Task: estimate the GGA-PBEsol result for the band of the O-H stretch of OH bonded to three La (the higher in wavenumber of 2 such; 3 modes per cell) at the reacting site before the step O-H* + MoO2Cl2 → O-MoO2Cl* + HCl on hydroxylated hexagonal La2O3(0001) surface with 10.0 OH/nm² (1.2 nm² per periodic cell) (remark: not checked against measurements; one of several forms of this termination).
Answer: integrated IR absorption intensity per cell, polarised along the surface normal 26 km/mol

Q: What does LDA on r²SCAN+rVV10 geometries give for polar orthorhombic Pca2₁ HfO2 with an O vacancy at the 180° domain wall on (010) (with the tetragonal pattern kept and the polar layers in register, at -1% biaxial strain across the polar axis, charge 0, defect at (0.25, 0.75, 0.25) of the non-polar parent's cell, 3-fold O site, one defect per 53 Å² of wall) (remark: not checked against measurements)?
A: The Eb to the domain wall (positive if attractive) is 0.060 eV and the abs(E_domain 1 − E_domain 2) of the defect is 0.000 eV.

Q: What does ωB97M-V//ωB97X-D3(BJ) give for gaseous Co(Me-amd)I (Me-amd: N,N'-dimethylacetamidinate)?
A: The spin multiplicity of the ground state is 4.

Task: estimate the r²SCAN+rVV10 result for the band of the O-H stretch of hydrogen-bonded OH bonded to Si (the lower in wavenumber of 2 such; one mode per cell) at the reacting site before the step In-O-H* + HfCl4 → In-O-HfCl3* + HCl (earlier: InMe3 binds at O-H and loses Me as CH4, then H2O replaces the grafted group's Me with OH, releasing CH4 (twice)) on α-cristobalite SiO2(101) surface with 4.9 single silanol groups per nm² (1.6 nm² per periodic cell) (remark: such values missed their lab check in r2SCAN+rVV10).
Answer: harmonic vibrational wavenumber ν̃ 3330 cm-1 and harmonic vibrational frequency upon H-to-D isotopic substitution 2432 cm-1